First-principles data

Calculations on interstitial As diffusion in zircon-type hafnium orthosilicate (path: the lowest for long-range travel along one line, charge -1) with HSE06 hybrid DFT (remark: a rival form or path lies close; not checked against measurements) yield a lowest principal value of the migration dipole tensor, P_saddle − ⟨P_ground⟩ with the ground state averaged over its orientations (positive when it dilates the lattice) of -12.5 eV, a middle principal value of the elastic dipole difference between the transition state and the orientational average of the ground state, positive for expansion of -3.6 eV and a largest eigenvalue of ΔPij = Pij(saddle) − ⟨Pij(ground state)⟩ averaged over orientations (positive for lattice expansion) of 13.3 eV.

Calculations on interstitial Co diffusion in zinc(II) oxide (ZnO) (path: the lowest for long-range travel within one plane, charge +2) with HSE06 hybrid DFT (remark: a rival form or path lies close; the supercell may bias an open shell's anisotropy; a doubtful electronic state; not checked against measurements) yield a lowest principal value of the migration dipole tensor, P_saddle − ⟨P_ground⟩ with the ground state averaged over its orientations (positive when it dilates the lattice) of 4.1 eV, a middle principal value of the elastic dipole difference between the transition state and the orientational average of the ground state, positive for expansion of 6.0 eV and a largest eigenvalue of ΔPij = Pij(saddle) − ⟨Pij(ground state)⟩ averaged over orientations (positive for lattice expansion) of 10.4 eV.

Calculations on Vac_Cu-mediated Cr_Cu diffusion in copper (Cu) (path: the lowest for long-range travel) with DFT (PBEsol) (remark: a rival form or path lies close; this method missed its lab check) yield a lowest principal value of the migration dipole tensor, P_saddle − ⟨P_ground⟩ with the ground state averaged over its orientations (positive when it dilates the lattice) of -1.0 eV, a middle principal value of the elastic dipole difference between the transition state and the orientational average of the ground state, positive for expansion of 0.0 eV and a largest eigenvalue of ΔPij = Pij(saddle) − ⟨Pij(ground state)⟩ averaged over orientations (positive for lattice expansion) of 6.0 eV.

With DFT (PBEsol), we obtain for interstitial B diffusion in HZO (HfZrO4) [Pc] (an ordered alloy, path: the lowest for long-range travel along one line, charge -1) (remark: a rival form or path lies close; not checked against measurements) a lowest principal value of the migration dipole tensor, P_saddle − ⟨P_ground⟩ with the ground state averaged over its orientations (positive when it dilates the lattice) of -2.8 eV, a middle principal value of the elastic dipole difference between the transition state and the orientational average of the ground state, positive for expansion of -0.8 eV and a largest eigenvalue of ΔPij = Pij(saddle) − ⟨Pij(ground state)⟩ averaged over orientations (positive for lattice expansion) of 13.3 eV.

Calculations on Ge migration by the vacancy mechanism in beta-Ga2O3 [C2/m] (path: the lowest for long-range travel along one line, on Ga's site, paired with a vacancy of Ga, charge -2) with DFT (PBEsol) (remark: not checked against measurements) yield a lowest principal value of the migration dipole tensor, P_saddle − ⟨P_ground⟩ with the ground state averaged over its orientations (positive when it dilates the lattice) of -11.0 eV, a middle principal value of the elastic dipole difference between the transition state and the orientational average of the ground state, positive for expansion of -3.6 eV and a largest eigenvalue of ΔPij = Pij(saddle) − ⟨Pij(ground state)⟩ averaged over orientations (positive for lattice expansion) of 7.0 eV.

Calculations on V migration by the interstitial mechanism in diamond-cubic Ge [Fd-3m] (path: the lowest for long-range travel, charge +1) with r2SCAN meta-GGA (remark: this method missed its lab check) yield a lowest principal value of the migration dipole tensor, P_saddle − ⟨P_ground⟩ with the ground state averaged over its orientations (positive when it dilates the lattice) of 2.8 eV, a middle principal value of the elastic dipole difference between the transition state and the orientational average of the ground state, positive for expansion of 4.1 eV and a largest eigenvalue of ΔPij = Pij(saddle) − ⟨Pij(ground state)⟩ averaged over orientations (positive for lattice expansion) of 5.0 eV.

Calculations on interstitial Ru diffusion in hafnia (HfO2) [Pca21] (path: the lowest for long-range travel along one line, charge +1) with HSE06 hybrid DFT (remark: a rival form or path lies close; the supercell may bias an open shell's anisotropy; not checked against measurements) yield a lowest principal value of the migration dipole tensor, P_saddle − ⟨P_ground⟩ with the ground state averaged over its orientations (positive when it dilates the lattice) of -7.4 eV, a middle principal value of the elastic dipole difference between the transition state and the orientational average of the ground state, positive for expansion of 4.2 eV and a largest eigenvalue of ΔPij = Pij(saddle) − ⟨Pij(ground state)⟩ averaged over orientations (positive for lattice expansion) of 18.4 eV.

Calculations on interstitial Ge diffusion in β-silicon nitride [P63/m] (path: the lowest for long-range travel along one line, charge 0) with DFT (PBEsol) (remark: not checked against measurements) yield a lowest principal value of the migration dipole tensor, P_saddle − ⟨P_ground⟩ with the ground state averaged over its orientations (positive when it dilates the lattice) of -2.1 eV, a middle principal value of the elastic dipole difference between the transition state and the orientational average of the ground state, positive for expansion of 0.1 eV and a largest eigenvalue of ΔPij = Pij(saddle) − ⟨Pij(ground state)⟩ averaged over orientations (positive for lattice expansion) of 0.1 eV.

Calculations on interstitial O diffusion in elemental silver (Ag) (path: the lowest for long-range travel) with r2SCAN meta-GGA (remark: a doubtful electronic state; the same calculation in PBEsol missed its lab check) yield a lowest principal value of the migration dipole tensor, P_saddle − ⟨P_ground⟩ with the ground state averaged over its orientations (positive when it dilates the lattice) of -3.6 eV, a middle principal value of the elastic dipole difference between the transition state and the orientational average of the ground state, positive for expansion of 4.5 eV and a largest eigenvalue of ΔPij = Pij(saddle) − ⟨Pij(ground state)⟩ averaged over orientations (positive for lattice expansion) of 4.5 eV.

Calculations on interstitial N diffusion in bixbyite indium(III) oxide [Ia-3] (path: the lowest for long-range travel, charge +3) with r2SCAN meta-GGA (remark: a rival form or path lies close; not checked against measurements) yield a lowest principal value of the migration dipole tensor, P_saddle − ⟨P_ground⟩ with the ground state averaged over its orientations (positive when it dilates the lattice) of -8.0 eV, a middle principal value of the elastic dipole difference between the transition state and the orientational average of the ground state, positive for expansion of -5.7 eV and a largest eigenvalue of ΔPij = Pij(saddle) − ⟨Pij(ground state)⟩ averaged over orientations (positive for lattice expansion) of 3.5 eV.

Calculations on Vac_Ti-mediated Pt_Ti diffusion in C54 titanium disilicide (path: the lowest for long-range travel along one line) with RPBE (remark: a rival form or path lies close; not checked against measurements) yield a lowest principal value of the migration dipole tensor, P_saddle − ⟨P_ground⟩ with the ground state averaged over its orientations (positive when it dilates the lattice) of 0.5 eV, a middle principal value of the elastic dipole difference between the transition state and the orientational average of the ground state, positive for expansion of 7.6 eV and a largest eigenvalue of ΔPij = Pij(saddle) − ⟨Pij(ground state)⟩ averaged over orientations (positive for lattice expansion) of 16.9 eV.

With HSE06 hybrid DFT, we obtain for Vac_O-mediated N_O diffusion in cubic yttria (path: the lowest for long-range travel, charge +1) (remark: a rival form or path lies close; not checked against measurements) a lowest principal value of the migration dipole tensor, P_saddle − ⟨P_ground⟩ with the ground state averaged over its orientations (positive when it dilates the lattice) of -0.2 eV, a middle principal value of the elastic dipole difference between the transition state and the orientational average of the ground state, positive for expansion of 4.6 eV and a largest eigenvalue of ΔPij = Pij(saddle) − ⟨Pij(ground state)⟩ averaged over orientations (positive for lattice expansion) of 9.1 eV.

With RPBE, we obtain for Sn migration by the vacancy mechanism in rock-salt TiN [Fm-3m] (path: the lowest for long-range travel, on Ti's site, paired with a vacancy of Ti) (remark: a rival form or path lies close; not checked against measurements) a lowest principal value of the migration dipole tensor, P_saddle − ⟨P_ground⟩ with the ground state averaged over its orientations (positive when it dilates the lattice) of 4.9 eV, a middle principal value of the elastic dipole difference between the transition state and the orientational average of the ground state, positive for expansion of 7.3 eV and a largest eigenvalue of ΔPij = Pij(saddle) − ⟨Pij(ground state)⟩ averaged over orientations (positive for lattice expansion) of 24.7 eV.

With DFT (PBEsol), we obtain for H migration by the interstitial mechanism in diamond cubic Si [Fd-3m] (path: the lowest for long-range travel, charge +1) (remark: the same calculation in r2SCAN missed its lab check) a lowest principal value of the migration dipole tensor, P_saddle − ⟨P_ground⟩ with the ground state averaged over its orientations (positive when it dilates the lattice) of -4.0 eV, a middle principal value of the elastic dipole difference between the transition state and the orientational average of the ground state, positive for expansion of -3.8 eV and a largest eigenvalue of ΔPij = Pij(saddle) − ⟨Pij(ground state)⟩ averaged over orientations (positive for lattice expansion) of -2.0 eV.

With r2SCAN meta-GGA, we obtain for interstitial Ge diffusion in corundum (aluminum oxide) (path: the lowest for long-range travel within one plane, charge 0) (remark: not checked against measurements) a lowest principal value of the migration dipole tensor, P_saddle − ⟨P_ground⟩ with the ground state averaged over its orientations (positive when it dilates the lattice) of -7.4 eV, a middle principal value of the elastic dipole difference between the transition state and the orientational average of the ground state, positive for expansion of 9.2 eV and a largest eigenvalue of ΔPij = Pij(saddle) − ⟨Pij(ground state)⟩ averaged over orientations (positive for lattice expansion) of 26.1 eV.

Calculations on interstitial La diffusion in 3C-silicon carbide (path: the lowest for long-range travel, charge +3) with HSE06 hybrid DFT (remark: not checked against measurements) yield a lowest principal value of the migration dipole tensor, P_saddle − ⟨P_ground⟩ with the ground state averaged over its orientations (positive when it dilates the lattice) of -17.1 eV, a middle principal value of the elastic dipole difference between the transition state and the orientational average of the ground state, positive for expansion of 7.5 eV and a largest eigenvalue of ΔPij = Pij(saddle) − ⟨Pij(ground state)⟩ averaged over orientations (positive for lattice expansion) of 11.3 eV.

With r2SCAN meta-GGA, we obtain for interstitial Cl diffusion in gallium(III) arsenide (GaAs) (path: the lowest for long-range travel, charge +1) (remark: a rival form or path lies close; this method missed its lab check) a lowest principal value of the migration dipole tensor, P_saddle − ⟨P_ground⟩ with the ground state averaged over its orientations (positive when it dilates the lattice) of -0.4 eV, a middle principal value of the elastic dipole difference between the transition state and the orientational average of the ground state, positive for expansion of 0.0 eV and a largest eigenvalue of ΔPij = Pij(saddle) − ⟨Pij(ground state)⟩ averaged over orientations (positive for lattice expansion) of 5.9 eV.

Calculations on interstitial Cl diffusion in tetragonal germania (path: the lowest for long-range travel along one line, charge +1) with r2SCAN meta-GGA (remark: a rival form or path lies close; not checked against measurements) yield a lowest principal value of the migration dipole tensor, P_saddle − ⟨P_ground⟩ with the ground state averaged over its orientations (positive when it dilates the lattice) of -19.0 eV, a middle principal value of the elastic dipole difference between the transition state and the orientational average of the ground state, positive for expansion of 5.0 eV and a largest eigenvalue of ΔPij = Pij(saddle) − ⟨Pij(ground state)⟩ averaged over orientations (positive for lattice expansion) of 6.9 eV.

With HSE06 hybrid DFT, we obtain for H migration by the interstitial mechanism in cubic Sc2O3 [Ia-3] (path: the lowest for long-range travel, charge +1) (remark: not checked against measurements) a lowest principal value of the migration dipole tensor, P_saddle − ⟨P_ground⟩ with the ground state averaged over its orientations (positive when it dilates the lattice) of -1.8 eV, a middle principal value of the elastic dipole difference between the transition state and the orientational average of the ground state, positive for expansion of 0.3 eV and a largest eigenvalue of ΔPij = Pij(saddle) − ⟨Pij(ground state)⟩ averaged over orientations (positive for lattice expansion) of 4.9 eV.

Calculations on Al migration by the vacancy mechanism in Mo [Im-3m] (path: the lowest for long-range travel, on Mo's site, paired with a vacancy of Mo) with r2SCAN meta-GGA (remark: a rival form or path lies close; the same calculation in PBEsol missed its lab check) yield a lowest principal value of the migration dipole tensor, P_saddle − ⟨P_ground⟩ with the ground state averaged over its orientations (positive when it dilates the lattice) of -4.6 eV, a middle principal value of the elastic dipole difference between the transition state and the orientational average of the ground state, positive for expansion of 0.8 eV and a largest eigenvalue of ΔPij = Pij(saddle) − ⟨Pij(ground state)⟩ averaged over orientations (positive for lattice expansion) of 2.9 eV.

With RPBE, we obtain for Pd migration by the vacancy mechanism in Rh [Fm-3m] (path: the lowest for long-range travel, on Rh's site, paired with a vacancy of Rh) (remark: a rival form or path lies close; the same calculation in PBEsol missed its lab check) a lowest principal value of the migration dipole tensor, P_saddle − ⟨P_ground⟩ with the ground state averaged over its orientations (positive when it dilates the lattice) of -0.5 eV, a middle principal value of the elastic dipole difference between the transition state and the orientational average of the ground state, positive for expansion of 2.2 eV and a largest eigenvalue of ΔPij = Pij(saddle) − ⟨Pij(ground state)⟩ averaged over orientations (positive for lattice expansion) of 12.5 eV.

With RPBE, we obtain for Si migration by the vacancy mechanism in hcp Co [P63/mmc] (path: the lowest for long-range travel within one plane, on Co's site, paired with a vacancy of Co) (remark: a rival form or path lies close; this method missed its lab check) a lowest principal value of the migration dipole tensor, P_saddle − ⟨P_ground⟩ with the ground state averaged over its orientations (positive when it dilates the lattice) of -0.7 eV, a middle principal value of the elastic dipole difference between the transition state and the orientational average of the ground state, positive for expansion of 0.9 eV and a largest eigenvalue of ΔPij = Pij(saddle) − ⟨Pij(ground state)⟩ averaged over orientations (positive for lattice expansion) of 5.3 eV.

With DFT (PBEsol), we obtain for B migration by the interstitial mechanism in Nb [Im-3m] (path: the lowest for long-range travel) (remark: an unconfirmed saddle; this method missed its lab check) a lowest principal value of the migration dipole tensor, P_saddle − ⟨P_ground⟩ with the ground state averaged over its orientations (positive when it dilates the lattice) of -7.4 eV, a middle principal value of the elastic dipole difference between the transition state and the orientational average of the ground state, positive for expansion of 4.3 eV and a largest eigenvalue of ΔPij = Pij(saddle) − ⟨Pij(ground state)⟩ averaged over orientations (positive for lattice expansion) of 4.3 eV.

Calculations on Vac_Co-mediated Au_Co diffusion in fluorite-type cobalt disilicide [Fm-3m] (path: the lowest for long-range travel) with r2SCAN meta-GGA (remark: not checked against measurements) yield a lowest principal value of the migration dipole tensor, P_saddle − ⟨P_ground⟩ with the ground state averaged over its orientations (positive when it dilates the lattice) of 2.9 eV, a middle principal value of the elastic dipole difference between the transition state and the orientational average of the ground state, positive for expansion of 5.3 eV and a largest eigenvalue of ΔPij = Pij(saddle) − ⟨Pij(ground state)⟩ averaged over orientations (positive for lattice expansion) of 9.3 eV.